DFT results

| formula | symmetry | system | method | remark | result |
|---|---|---|---|---|---|
| wurtzite GaN | P63mc | vacancy of N next to interstitial H, charge +2, C3v symmetry, local vibrational mode: the highest of 2, 2-fold degenerate | PBEsol at r2SCAN's lattice | the H fills the vacancy; may lie within the host's longitudinal optical band | harmonic vibrational frequency (72-site supercell, single k-point) 747 cm⁻¹ |
| hydroxylated α-Al2O3 (0001) facet with bridge-bonded OH at a surface concentration of 15.3/nm² | - | intact adsorbed NH, at a coverage of 0.73/nm² | r2SCAN on r2SCAN+rVV10 geometries | at best metastable, as a reacted form is lower | vacuum level (VL) shift due to the adsorbate, referenced to the adsorbate-free surface 0.52 eV |
| a-In-Ga-Zn-O (In:Ga:Zn = 2:1:1) containing an O_i defect | - | relative to (1/2)O2 with E_F at the CB minimum, site whose relaxed q = 0 state is a peroxy group, bonds in Å: first O to Ga 2.09 and In 2.29, second O to In 2.18 and 2.19 | HISS | a learned potential made the glass; not checked against measurements, and a related check on crystals missed; one site in one model | E_form, charge state 0 0.90 eV; E_form, charge state -2 -1.69 eV |
| amorphous InGaZnO4 | - | O vacancy (charge +1; the missing O was bonded to 1 In, 1 Ga and 2 Zn; nearest metals Ga at 1.9 Å, Zn at 2.3 Å, In at 2.4 Å, Zn at 2.4 Å and In at 3.6 Å) | HSE06 on r2SCAN geometries | not checked against measurements; a learned potential made the glass; it may ionize in a larger cell; this form is never the stable one in HSE06 | root-mean-square width of the entire electron spin resonance spectrum arising from indium, gallium and hydrogen hyperfine interactions 100.5 mT; residual In, Ga and H hyperfine-induced ESR width without the dominant nucleus (SD of the full spectrum about its centre) 21.8 mT; normalized participation ratio of the spin density (~170-atom cell) 0.027 |
| gaseous BCl(NH2)2 | - | name: diaminochloroborane | binary-encounter-Bethe (BEB) theory on Hartree-Fock orbitals with an ωB97M-V threshold | not checked against measurements | total cross section for ionization by electron impact at 70 eV 9.79 Å²; total cross section for ionization by electron impact at 100 eV 9.58 Å²; total cross section for ionization by electron impact at 200 eV 7.64 Å²; total cross section for ionization by electron impact at 500 eV 4.49 Å²; total cross section for ionization by electron impact at 1000 eV 2.72 Å² |
| C2H2 adsorbed on Ni/Si-terminated NiSi(010) (axes b < a < c) | - | - | r2SCAN+rVV10//rev-vdW-DF2 | the same calculation in rev-vdW-DF2 missed its lab check | adsorption energy E_ads (negative = bound) -3.11 eV; formation energy (reference species: CH4(g), H2(g)) 1.79 eV |
| cyclo[C(CHC)CHCHCHCHCH](ads) on Ru(10-15) | - | - | rev-vdW-DF2 | - | shortest C–Ru bond length between adsorbate and surface 2.17 Å; longest C-C bond length in the adsorbate 1.48 Å |
| monoclinic HfO2 | - | V_O–V_O, ground-state configuration in each charge state | DD-r2SCAN | the pair may not be bound; its two charges lie on unlike sites or axes; not checked against measurements | transition level (4+/3+) above E_v 3.49 eV; rate of change with pressure of E_T − E_V for the (+4/+3) level -38 meV/GPa; rate of change with pressure of E_C − E_T for the (+4/+3) level 45 meV/GPa |
| Ti segregated at the Σ7 (321)[-111] symmetric tilt grain boundary in fcc Ir | - | substitutional at an Ir site 3.5 Å from the GB plane, one solute per 0.83 nm² | DFT (r2SCAN) | this method missed its lab check | dopant or impurity segregation energy, bulk Ir substitutional site as zero (negative if trapped) 0.05 eV |
| amorphous In-Ga-Zn oxide (In:Ga:Zn = 4:1:1) | - | O atom (neighbours In at 2.06 Å (which has 6 O), In at 2.07 Å (5 O), In at 2.18 Å (6 O)), defect-free, quenched sample 1, 1 eV broadening, energy scale calibrated to ZnO's measured peak | LAK with a full core hole on r2SCAN geometries | such values missed their lab check; a learned potential made the glass | onset energy of the oxygen K-edge NEXAFS spectrum at the 0.25 Mb level 530.98 eV; centroid energy of the O K-edge absorption spectrum between 528 and 548 eV 538.26 eV; photon energy of the 1st of 3 absorption maxima at the oxygen K edge 533.2 eV; position of the 2nd of 3 oxygen K-edge absorption peaks 537.2 eV; O K-edge absorption peak energy (3rd of 3 peaks) 540.4 eV |
| gas-phase oxidative addition of SiH2Cl2 to Rh(acac) to give Rh(SiH2Cl)(acac)Cl | - | acac: acetylacetonate | PBE0-D3(BJ)//ωB97X-D3(BJ) | the same calculation in ωB97M-V missed its lab check on activation energies; a ground state's spin is unsure | singlet TS enthalpy at 298 K with respect to the isolated reactants (step 2 of 2) -153.3 kJ mol⁻¹ |
| TiN(001)–amorphous Al2O3–TiN(001) junction with O added at an areal density of 5.2 nm⁻² | - | O atom (bonded to 3 Al at 1.77 to 1.92 Å; 2.7 Å from the defect's centre; 3.8 Å into the amorphous Al2O3 from the electrode's outer plane) at H on O's site (1.8 Å into the amorphous Al2O3 from the electrode's outer plane) in a stack | PBEsol ΔSCF on r2SCAN geometries | atoms' shifts narrowly missed their lab check; one small model of the interface; the stack has a lower, rebuilt form | change in the same atom's O 1s binding energy on introducing the defect 0.10 eV; O 1s ΔBE, initial-state part (with defect minus without, same atom) 0.14 eV; final-state (screening) contribution to the O 1s binding energy shift relative to the same atom in the defect-free structure -0.04 eV |
| the gas-phase dissociation VO(OiPr)2⁺ → V(OiPr)2⁺ + O | - | - | ωB97M-V//ωB97X-D3(BJ) | not checked against measurements | dissociation energy at 0 K 4.70 eV |
| gas-phase reaction Si2H6 → SiH2 + SiH4 | - | - | PBE0-D3(BJ) | - | reaction enthalpy ΔH_r at T = 298 K 246.4 kJ mol⁻¹; entropy of reaction at 298 K and 1 bar 138 J/(mol K) |
| oxygen–manganese neutral-atom pair in isolation | - | CM-frame energies, classical scattering off the repulsive wall of the lowest electronic state found | scalar-relativistic MP2 | not checked against measurements | momentum-transfer cross section at 100 eV 1.93 Å²; momentum-transfer cross section at 300 eV 1.15 Å²; momentum-transfer cross section at 1000 eV 0.582 Å²; momentum-transfer cross section at 3000 eV 0.247 Å² |
| a-SiO2 (4.1 OH/nm²) | - | band of the Si-O stretch of OH bonded to Si (mixed with the motion of the slab's own bonds; 3 modes per cell) at the reacting site before the step O-H* + SiMe3Cl → O-SiMe3* + HCl, 1.5 nm² per periodic cell | DFT (PBEsol) | not checked against measurements; one small patch, and a learned potential made the glass | IR intensity per cell with the field normal to the surface 170 km/mol |
| diamond cubic Si | Fd-3m | interstitial Ru, charge +1, spin 1/2, about D2d symmetry, nucleus: Ru with 10 Si at 2.44 to 2.77 Å, part of the defect and with the most spin | r2SCAN on HSE06 geometries | transition-metal guests' couplings missed their lab check; the orbital term is left out, and may be large | ¹⁰¹Ru Fermi-contact hyperfine parameter 62.8 MHz; axial HFC constant b for Ru-101 (A_parallel = a + 2b) -14.8 MHz |
| cubic BAs | - | Co_B defect, M_tot = 2 μ_B at q = 0, M_tot = 3 μ_B at q = -1 | DD-r2SCAN | such values missed their lab check | vertical luminescence energy for conduction-band electron capture, initial defect charge 0 1.39 eV; E_opt (vertical), electron photoionization to the conduction band from charge -1 1.55 eV; vertical emission energy for radiative capture of a hole by the defect in charge state -1 0.33 eV; vertical photoionization energy for hole emission from charge state 0 0.50 eV |
| calcium–zinc neutral-atom pair in isolation | - | pair energy minus the sum of the isolated-atom energies, lowest state found | scalar-relativistic Hartree-Fock | not checked against measurements | two-body interaction energy at 0.2 Å separation 11117.8 eV; two-body interaction energy at 0.25 Å separation 6787.0 eV; two-body interaction energy at 0.3 Å separation 4367.3 eV; two-body interaction energy at 0.35 Å separation 2963.4 eV; two-body interaction energy at 0.4 Å separation 2107.4 eV; two-body interaction energy at 0.45 Å separation 1547.3 eV |
| scission of chemisorbed SiI into I and Si adatoms on Si-terminated NbSi2(10-12) | - | - | rev-vdW-DF2 | this method missed its lab check; a pose with a barely broken bond is lower; the saddle is mainly another motion than the bond's breaking | activation energy (E_a) relative to the adsorbed reactant state 0.42 eV |
| TiN | Fm-3m, No. 225 | under (001)[100] shear, all other stress components relaxed | DFT (r2SCAN) | - | effective elastic constant of the slowest sound wave at shear strain γ = 24.5% 51.7 GPa |
| gas-phase reaction Hf(CH3O)(MeCp)2(CH3) + SiH3OH → Hf(OSiH3)(CH3O)(MeCp)2 + CH4 | - | second reactant: a molecular model of a lone silanol, in its smallest model; surface modeled: silica | PW6B95-D3(BJ)//ωB97X-D3(BJ) | not checked against measurements | enthalpy change of the reaction at 298 K -182.7 kJ mol⁻¹ |
| Al2Y | Fd-3m | interstitial Y, having pushed one Al off its site | RPBE + dilute-defect thermodynamics | not checked against measurements | effective E_f of the defect in stoichiometric material at low T 4.72 eV |
| the aqueous cleavage of the Si-H bond of Si(OSiH3)(SiH3)(OH)-H (a cluster model of silicon with oxygen) by F⁻ | - | 3 further explicit waters, etchant at 1 mol/L, associative path | DLPNO-CCSD(T)/CBS//B3LYP-D4 plus ωB97M-V/SMD solvation | this method missed its lab check | reactant-complex free energy at 25 °C, referenced to the free reactants 28.7 kJ mol⁻¹; activation free energy from the separated reactants to the first transition state (Si–F bond formation) at 25 °C 43.1 kJ mol⁻¹; Gibbs free energy of the intermediate (adduct) relative to the separated reactants at 25 °C 26.5 kJ mol⁻¹; G(TS2) − G(separated reactants) for Si–H cleavage with 2 H transfers at 25 °C 77.5 kJ mol⁻¹; Gibbs free energy of the product complex relative to the separated reactants at 25 °C -73.3 kJ mol⁻¹ |
| InGaZnO4 (R3m) with Si on 11.1% of the In sites (1.4×10²¹ cm⁻³) | - | crystal with Ga and Zn in separate layers, periodic array of neutral dopants, at the undoped r2SCAN lattice, no spin-orbit coupling | TASK on r2SCAN geometries | not checked against measurements | rms electron–impurity matrix element times supercell volume at momentum transfer 0.73 Å⁻¹, 1.51 eV from the band edge 50 eV Å³ |
| B_Si substitutional defect at the Σ11 (113) symmetric [1-10]-tilt grain boundary in fluorite CoSi2 | - | solute concentration at the boundary of 1 atom/0.94 nm² | DFT (r2SCAN) | not checked against measurements; the fracture surfaces are metastable; the host has moments that may be an artifact | Rice-Wang change in work of separation per solute atom, solute at its most stable site on either fracture surface (negative if embrittling) 0.05 eV; W_sep(segregated) − W_sep(clean), solute at the lowest-energy site on either fracture surface 0.01 J m⁻²; surface binding energy of the solute with respect to a substitutional site in bulk CoSi2, most stable site on either fracture surface, negative for binding -1.20 eV |
| In-Ga-Zn oxide (amorphous, 5:1:6 metal atomic ratio) | - | O atom (bonded to 2 In and 2 Zn; 3.79 Å from the defect) at interstitial H (charge -1; as a hydroxyl; nearest metals Zn at 2.4 Å, Zn at 2.5 Å, In at 2.7 Å, Zn at 2.9 Å and Zn at 3.3 Å) | HSE06 on r2SCAN geometries | such values missed their lab check; a learned potential made the glass; it may ionize in a larger cell; metals trap two of the electrons, and in HSE06 such forms are almost never as stable as charge +1 | ¹⁷O NMR quadrupolar coupling parameter C_Q -1.67 MHz |
| GaAs | - | V_Ga–O_As, ground-state configuration in each charge state | hybrid DFT (HSE06) | - | double acceptor level (-/2-) above E_v 0.49 eV; rate of change with pressure of E_T − E_V for the (-1/-2) level -9 meV/GPa; rate of change with pressure of E_C − E_T for the (-1/-2) level 127 meV/GPa |
| Ti2N | P4_2/mnm, No. 136 | Si_i defect | RPBE on r2SCAN geometries | not checked against measurements; a lower, disordered structure isn't counted; it pushes an atom of N off its site | heat of solution of Si from bulk silicon 2.92 eV |
| aqueous-phase Si–N bond breaking by H3PO4 in silicon nitride modeled by the Si(NH2)3-NHSi(NH2)3 cluster | - | associative pathway, 3 additional explicit waters, etchant concentration 1 mol/L | r2SCAN-D4/SMD//B3LYP-D4 | this method missed its lab check | Gibbs free energy of the product complex relative to the separated reactants at 25 °C -125.4 kJ mol⁻¹ |
| reaction Cu(hfac)(vtms)* → Cu(hfac)* + vtms* on Al-terminated θ-CuAl2(001) precovered with 5.5 CH3 per nm² | - | 1.83 nm² cell, hfac: hexafluoroacetylacetonate, vtms: vinyltrimethylsilane, SiC5H12 | RPBE//rev-vdW-DF2 | the saddle has no imaginary mode on a rigid slab; the surface itself rearranges; the layer rearranges into a higher form than its reference, and a lower one may exist; the clean surface's value is doubtful; further bonds break past the saddle | ΔE_a,app (covered − clean), with gas-phase reference states 2.40 eV |
| amorphous Si3N4 film surface with NH2 and NH site densities of 4.3 and 4.3 nm⁻², respectively | - | (cyclopentadienyl)tris(dimethylamido)hafnium adsorbed on a full inhibitor layer of trichloro(propyl)silane (bound by Si(nPr)Cl3 + H* → SiC3H7Cl2* + HCl; 2.6 per nm²), less one molecule per cell,, in-plane cell area 1.16 nm² | ωB97M-V//r2SCAN+rVV10 | not checked against measurements; one patch of a glass that a learned potential made; the slab has a lower form | adsorption energy of the intact molecule, negative when bound -0.83 eV |